Simulation summary

tetragonal GaInAg₂Se₄ (I4̄), holes
functional: HSE06 + SOC
Seebeck coefficient at 900 K (doping 1e+18 per cm³): 674 μV/K
Seebeck coefficient at 900 K (doping 1e+19 per cm³): 481 μV/K
Seebeck coefficient at 900 K (doping 1e+20 per cm³): 291 μV/K
Seebeck coefficient at 900 K (doping 1e+21 per cm³): 136 μV/K

K2Zr(IO3)6 (R-3), electrons
functional: HSE06 + SOC
Seebeck coefficient at 900 K (doping 1e+18 per cm³): -755 μV/K
Seebeck coefficient at 900 K (doping 1e+19 per cm³): -557 μV/K
Seebeck coefficient at 900 K (doping 1e+20 per cm³): -358 μV/K
Seebeck coefficient at 900 K (doping 1e+21 per cm³): -160 μV/K

cubic PbCsF₃, holes
functional: r2SCAN + SOC
Seebeck coefficient at 900 K (doping 1e+18 per cm³): 506 μV/K
Seebeck coefficient at 900 K (doping 1e+19 per cm³): 310 μV/K
Seebeck coefficient at 900 K (doping 1e+20 per cm³): 137 μV/K

rhombohedral BiAsSe₃ (R3m), holes
functional: r2SCAN + SOC
remark: The undoped crystal's own electrons and holes change the coefficient by 10 μV/K or more up to 10¹⁹ per cm³ at 600 K and up to 10²⁰ at 900 K, and the second set's often at heavier doping and lower temperature too. Those values, of which some even have their sign reversed, hang on the gap, and on giving electrons and holes the same relaxation time. r2SCAN usually makes a gap too narrow. HSE06 gives these bands a gap of 0.46 eV
Seebeck coefficient at 900 K (doping 1e+18 per cm³): -26 μV/K
Seebeck coefficient at 900 K (doping 1e+19 per cm³): 133 μV/K
Seebeck coefficient at 900 K (doping 1e+20 per cm³): 297 μV/K
Seebeck coefficient at 900 K (doping 1e+21 per cm³): 137 μV/K

orthorhombic Lu₂SrO₄ (Pnma), holes
functional: r2SCAN + SOC
Seebeck coefficient at 900 K (doping 1e+18 per cm³): 808 μV/K
Seebeck coefficient at 900 K (doping 1e+19 per cm³): 610 μV/K
Seebeck coefficient at 900 K (doping 1e+20 per cm³): 412 μV/K
Seebeck coefficient at 900 K (doping 1e+21 per cm³): 220 μV/K

monoclinic BaSe₂F₁₀ (C2/c), holes
functional: r2SCAN + SOC
Seebeck coefficient at 900 K (doping 1e+18 per cm³): 819 μV/K
Seebeck coefficient at 900 K (doping 1e+19 per cm³): 620 μV/K
Seebeck coefficient at 900 K (doping 1e+20 per cm³): 422 μV/K
Seebeck coefficient at 900 K (doping 1e+21 per cm³): 220 μV/K

Cu2CdSnSe3S (Cm), holes
functional: r2SCAN + SOC
remark: The undoped crystal's own electrons and holes change the coefficient by 10 μV/K or more up to 10¹⁹ per cm³ at 300 K, up to 10²⁰ at 600 K and up to 10²⁰ at 900 K, and the second set's often at heavier doping and lower temperature too. Those values, of which some even have their sign reversed, hang on the gap, and on giving electrons and holes the same relaxation time. r2SCAN usually makes a gap too narrow. HSE06 gives these bands a gap of 0.71 eV
Seebeck coefficient at 900 K (doping 1e+18 per cm³): -51 μV/K
Seebeck coefficient at 900 K (doping 1e+19 per cm³): -13 μV/K
Seebeck coefficient at 900 K (doping 1e+20 per cm³): 231 μV/K
Seebeck coefficient at 900 K (doping 1e+21 per cm³): 159 μV/K

trigonal Cr₂CaBaO₈ (P3̄m1), holes
functional: r2SCAN + SOC
Seebeck coefficient at 900 K (doping 1e+18 per cm³): 782 μV/K
Seebeck coefficient at 900 K (doping 1e+19 per cm³): 583 μV/K
Seebeck coefficient at 900 K (doping 1e+20 per cm³): 385 μV/K
Seebeck coefficient at 900 K (doping 1e+21 per cm³): 190 μV/K

tetragonal InAgGeSe₄ (I4̄), electrons
functional: HSE06 + SOC
Seebeck coefficient at 900 K (doping 1e+18 per cm³): -409 μV/K
Seebeck coefficient at 900 K (doping 1e+19 per cm³): -220 μV/K
Seebeck coefficient at 900 K (doping 1e+20 per cm³): -84 μV/K

walstromite (Ca₂BaSi₃O₉), holes
functional: HSE06 + SOC
Seebeck coefficient at 900 K (doping 1e+18 per cm³): 741 μV/K
Seebeck coefficient at 900 K (doping 1e+19 per cm³): 543 μV/K
Seebeck coefficient at 900 K (doping 1e+20 per cm³): 343 μV/K
Seebeck coefficient at 900 K (doping 1e+21 per cm³): 129 μV/K

Ag2PdSnF8 (P-1), electrons
functional: HSE06 + SOC
Seebeck coefficient at 900 K (doping 1e+18 per cm³): -772 μV/K
Seebeck coefficient at 900 K (doping 1e+19 per cm³): -574 μV/K
Seebeck coefficient at 900 K (doping 1e+20 per cm³): -375 μV/K
Seebeck coefficient at 900 K (doping 1e+21 per cm³): -176 μV/K

monoclinic LaYO₄ (Cm), holes
functional: r2SCAN + SOC
Seebeck coefficient at 900 K (doping 1e+18 per cm³): 872 μV/K
Seebeck coefficient at 900 K (doping 1e+19 per cm³): 674 μV/K
Seebeck coefficient at 900 K (doping 1e+20 per cm³): 475 μV/K
Seebeck coefficient at 900 K (doping 1e+21 per cm³): 278 μV/K

tetragonal Zn₂CdMgTe₄ (I4̄2m), electrons
functional: HSE06 + SOC
Seebeck coefficient at 900 K (doping 1e+18 per cm³): -400 μV/K
Seebeck coefficient at 900 K (doping 1e+19 per cm³): -217 μV/K
Seebeck coefficient at 900 K (doping 1e+20 per cm³): -118 μV/K

orthorhombic Cd₄TeSe₃ (Pmm2), electrons
functional: r2SCAN + SOC
Seebeck coefficient at 900 K (doping 1e+18 per cm³): -339 μV/K
Seebeck coefficient at 900 K (doping 1e+19 per cm³): -168 μV/K

Li2CdSiO4 (Pmn21), electrons
functional: HSE06 + SOC
Seebeck coefficient at 900 K (doping 1e+18 per cm³): -530 μV/K
Seebeck coefficient at 900 K (doping 1e+19 per cm³): -334 μV/K
Seebeck coefficient at 900 K (doping 1e+20 per cm³): -153 μV/K

rhombohedral IrF₃ (R3̄c), electrons
functional: HSE06 + SOC
Seebeck coefficient at 900 K (doping 1e+18 per cm³): -870 μV/K
Seebeck coefficient at 900 K (doping 1e+19 per cm³): -672 μV/K
Seebeck coefficient at 900 K (doping 1e+20 per cm³): -474 μV/K
Seebeck coefficient at 900 K (doping 1e+21 per cm³): -276 μV/K